the reaction CoCp(CO)* → Co(Cp)* + CO* on Co(0001) / optB88-vdW//rev-vdW-DF2 (remark: the same calculation in rev-vdW-DF2 missed its lab check; the saddle has no imaginary mode on a rigid slab; the barrier may be far too high, as the path may not begin at the reactant's lowest pose; an earlier saddle may be higher) / intrinsic activation energy of the surface step, from the adsorbed reactant: 0.88 eV
hydrogen-passivated (2×1) reconstruction of the silicon (001) surface, outside the reaction site, reaction Br* + H* → HBr(g) (recombinative desorption) at the two atoms of one dimer (Ge-Br and Ge-H), lateral cell area of 2.36 nm² / ωB97M-V//r2SCAN+rVV10 with a CCSD(T) cluster correction (remark: r2SCAN+rVV10 missed its lab check on barriers; the saddle may be that of another motion) / activation energy: 2.07 eV / ΔE‡_rev (adsorbed products): 0.03 eV / overall activation energy, largest rise from any state to a later one, with desorption included: 2.40 eV
wurtzite GaN with Zn on 8.33% of the cation sites and Ta on 4.17% of the cation sites, stress-free, one quasi-random Ga42Zn4Ta2N48 cell / DFT (PBEsol) (remark: not checked against measurements) / thickness-mode electromechanical coupling coefficient kt²: 1.8 %
an isolated pair of neutral Ti atoms, lowest electronic state found, classical scattering by the repulsive part of the potential, by centre-of-mass energy / scalar-relativistic PBE0 (remark: not checked against measurements) / transport cross-section σtr at E = 100 eV: 3.05 Å² / transport cross-section σtr at E = 300 eV: 1.83 Å² / transport cross-section σtr at E = 1000 eV: 0.970 Å² / transport cross-section σtr at E = 3000 eV: 0.459 Å²
C (space group Fd3̄m, no. 227), (V(C) + Hᵢ) complex, charge -1, spin 1, about C3v symmetry, nucleus: C with 4 C at 1.54 to 1.55 Å, 2.44 Å from the atom with the most spin, mean of 6 alike / hybrid DFT (HSE06) / isotropic ¹³C hyperfine coupling constant: 14.4 MHz / dipolar ¹³C hyperfine coupling constant T (A∥ = a_iso + 2T): 2.00 MHz / N↑ − N↓ in the atom's Voronoi cell: 0.030 electrons / PAW-sphere s spin population of the atom: 0.004 electrons / PAW-sphere p spin population of the atom: 0.019 electrons
reaction 2 Ni(tmeda)Cl2(g) + SiH4(g) → Ni2Si(s) + 2 tmeda(g) + 4 HCl(g), tmeda: tetramethylethylenediamine / rev-vdW-DF2 (remark: this method missed its lab check, putting depositions too far uphill) / electronic energy of reaction: -0.53 eV / reaction free energy at 200 °C with each gas at 1 bar: -3.05 eV / reaction free energy at 300 °C with each gas at 1 bar: -3.53 eV / reaction free energy at 400 °C with each gas at 1 bar: -4.00 eV
AlRh (space group Pm3̄m, no. 221), unsupported nanowire of diameter 0.82 nm with its axis along [100], made, 12 atoms per unit cell, composition Al₆Rh₆ / DFT (r2SCAN) / average relaxation-induced bond strain with respect to the ideal as-cut geometry: -1.9 % / greatest width of the nanowire between atomic centres: 7.2 Å
reaction SiH2* → SiH* + H* on Si-terminated ZrSi2(021) (axes c < a < b) / r2SCAN+rVV10//rev-vdW-DF2 (remark: not checked against measurements) / energy of reaction with all species adsorbed separately: -0.57 eV
amorphous SiO₂ surface with 4.1 fluorine atoms per square nanometer, etch step (*O)2SiF2 + FNO(g) → (*O)SiF3 + *ONO (FNO breaking the Si-O back bond), site: Si, initial bonds: F 1.56 Å, F 1.58 Å, O 1.60 Å, O 1.61 Å, bond broken: 1.61 Å, cell area: 1.45 nm² / HSE06-D3(BJ)//r2SCAN+rVV10 (remark: not checked against measurements; one patch of a glass that a learned potential made; one site of one small amorphous model; the surface is metastable, as it has a lower form) / E_ads = E(surface + reactant) − E(surface) − E(reactant): -0.25 eV / energy of the product state with respect to the non-interacting reactants: -0.04 eV / energy of reaction from isolated reactants to product at the most favorable site sampled: -0.10 eV
diamond cubic Si (space group Fd-3m), interstitial Mn, charge +1, spin 2, about C3v symmetry, nucleus: Mn with 10 Si at 2.40 to 2.78 Å, part of the defect and with the most spin / DD-PBE0 on HSE06 geometries (remark: not checked against measurements) / CQ(⁵⁵Mn): -44.8 MHz
bare RuAl(110), F atom (bonded to Al and Ru of the surface) of reacted SiF4 (split into F3Si (on Ru) and F (on Al and Ru)), coverage 1.00 per nm² / r2SCAN on r2SCAN+rVV10 geometries (remark: other products may be lower) / Bader effective charge of fluorine in the ground state: -0.82 e / F Bader charge (core-hole state, incl. hole charge): -0.10 e / increase in the adsorbate's Bader electron population with the core hole (an overestimate of the charge transfer): 0.34
InAl7N8 (space group Cm), Bi on Al's site, an ordered alloy, on the 2a site with 4 N neighbours at a mean 1.91 Å / hybrid DFT (HSE06) / d_min(Bi–N), q = +2: 2.07 Å / displacement of Bi from the lattice site in charge state +2: 0.01 Å / d_min(Bi–N), q = +1: 2.16 Å / displacement of Bi from the lattice site in charge state +1: 0.04 Å / d_min(Bi–N), q = 0: 2.21 Å / displacement of Bi from the lattice site in charge state 0: 0.11 Å